formula & symmetry & method & shear modulus [GPa] & Young's modulus [GPa] \\
\hline
HfV$_{2}$O$_{6}$ & No. 136 & r²SCAN+U & 116 & 300 \\
BaAg2O2 & I41/amd & r²SCAN & 21 & 57 \\
ScAuGe & P63mc & r²SCAN & 51 & 132 \\
BaTeS3 & Pnma & r²SCAN & 15 & 37 \\
Fe2Ni3 & I4/mmm & r²SCAN & 88 & 231 \\
Co$_{4}$ZnSi$_{3}$ & No. 146 & r²SCAN & 122 & 307 \\
MgTi4O8 & F-43m & r²SCAN & 70 & 181 \\
Ti3Ni4As4 & Pm & r²SCAN & 75 & 193 \\
Sr3SnCl8 & I4/mmm & r²SCAN+rVV10 & 15 & 39 \\
AlTi2O5 & Cmc21 & r²SCAN+U & 81 & 214 \\
Sc$_{2}$OSe$_{2}$ & No. 62 & r²SCAN & 35 & 93 \\
BiCo$_{2}$O$_{6}$ & No. 162 & r²SCAN+U & 86 & 224 \\
FeCoPd$_{6}$ & No. 123 & r²SCAN & 64 & 171 \\
Mn$_{7}$Fe & No. 229 & r²SCAN & 59 & 147 \\
TeSe$_{2}$ & No. 5 & r²SCAN+rVV10 & 13 & 34 \\
Ag2Au3 & P4/m & GGA-PBEsol & 34 & 96 \\
AcNbO$_{4}$ & No. 88 & r²SCAN & 36 & 98 \\
Ta3Cr3N & Fd-3m & r²SCAN & 141 & 358 \\
pentaborane & No. 107 & r²SCAN & 2 & 5 \\
BaCd2Cl6 & P-31m & r²SCAN & 10 & 26 \\
Ti$_{5}$CuSb$_{2}$ & No. 140 & r²SCAN & 61 & 157 \\
Ni$_{3}$Ir$_{8}$ & No. 12 & r²SCAN & 170 & 435 \\
tantalum diantimonide & No. 12 & r²SCAN & 79 & 190 \\
Li$_{4}$Ni$_{3}$Sn$_{3}$Sb$_{2}$O$_{16}$ & No. 8 & r²SCAN+U & 73 & 185 \\